Computed values

When the reaction SiCl4* → SiCl3* + Cl* on Si-terminated Mo3Si(110) precovered with 8.9 O per nm² (1.35 nm² cell) is calculated with harmonic transition-state theory on RPBE//rev-vdW-DF2 (remark: the layer has a lower arrangement that the search missed; the layer rearranges into a higher form than its reference, and a lower one may exist), the log10 of the reactive uptake coefficient at 300 °C, excluding site blocking by the layer is -20.8.

When the reaction SiH3N(CH3)2* → N(CH3)2* + SiH3* on Ni-terminated δ-Ni2Si(100) (axes b < a < c) precovered with 13.4 Si per nm² (A = 1.05 nm²) is calculated with harmonic transition-state theory on r²SCAN+rVV10//rev-vdW-DF2 (remark: the same calculation in rev-vdW-DF2 missed its lab check on clean surfaces' barriers; the surface itself rearranges; may be too fast, as any rise to the separated fragments isn't counted), the log10(k_1/s⁻¹), forward step, T = 200 °C is 7.4, the log10(k_1/s⁻¹), forward step, T = 300 °C is 8.3, the log10(k_1/s⁻¹), forward step, T = 400 °C is 8.9 and the log10 of the reaction probability per gas-surface collision at 300 °C is -0.1.

We ran r²SCAN+rVV10 on a CuInP2S6-type CuSbP2Se6 monolayer (without the polar distortion, at its own equilibrium lattice) (remark: not checked against measurements) and found that its total energy referenced to the polar configuration is 96.91 meV per 10-atom cell.

When Pca2₁ ZrO2 with 6.25% Ga on cation sites, compensated by vacancies on 1.56% of O sites (polar-phase (001) in-plane lattice, ε_∥ = -1%, this phase in its lowest-energy epitaxial orientation, single quasirandom Zr30Ga2O63 supercell) is calculated with r2SCAN (remark: not checked against measurements), the ΔE relative to the polar Pca2_1 film is 0.0 meV per formula unit.

When a surface Ag atom (bonded to 9 Ag, and to Cl of the adsorbate; level with the adsorbate-free surface's top heavy atom; one of 7 alike) beside the adsorbed product of the step MoCl5 → MoCl4* + Cl* on adsorbate-free Ag(111) (surface coverage 0.87 nm⁻²) is calculated with RPBE ΔSCF on r²SCAN+rVV10 geometries (remark: its lab check passed, but had no case like this; may be in another magnetic state; the product may have lower forms), the Ag 3d5/2 BE (vs. E_F, one-point calibration to experiment) is 367.11 eV and the ΔBE(Ag 3d5/2) vs. the substrate peak is -1.20 eV.

We ran DD-PBE0 on HSE06 geometries on a pair made of Cd substituting for Ga and F substituting for N in gallium mononitride (GaN) (charge 0, spin 1/2, about C1 symmetry, nucleus: Cd with 3 N at 2.15 to 2.18 Å and 1 F at 2.36 Å, part of the defect, 3.13 Å from the atom with the most spin) (remark: this charge is never the stable one; the isotropic part lacks core polarization) and found that its A_iso(¹¹¹Cd) is -599 MHz and its axial hyperfine parameter b of ¹¹¹Cd (defined by A∥ = a + 2b) is -35.2 MHz.

When an O atom (bonded to 2 In and 2 Ga; 3.11 Å from the defect) at an O vacancy (charge +2; the missing O was bonded to 2 In and 2 Zn; nearest metals In at 1.8 Å, Zn at 2.0 Å, Zn at 2.3 Å, In at 3.0 Å and Ga at 3.3 Å) in amorphous In-Ga-Zn oxide (In:Ga:Zn = 2:3:1) is calculated with r2SCAN (remark: such values missed their lab check; a learned potential made the glass), the ¹⁷O NMR quadrupolar coupling parameter C_Q is 2.48 MHz and the quadrupole asymmetry parameter η is 0.12.

We ran RPBE-D3(0) on r²SCAN+rVV10 geometries on one B atom on free-standing monolayer h-BN with a six-atom pore (one ring) whose 6 edge atoms are each terminated by one H (remark: r2SCAN+rVV10 missed the one such barrier measured; bonds of the sheet break open; changing places with one of the sheet's atoms may be far easier; partly strain, at r2SCAN+rVV10's lattice constant) and found that its energy at the translocation transition state referenced to the gas-phase atom is -0.14 eV and its energy at the highest point of the path through the sheet, relative to an adatom on the pristine sheet is 0.42 eV.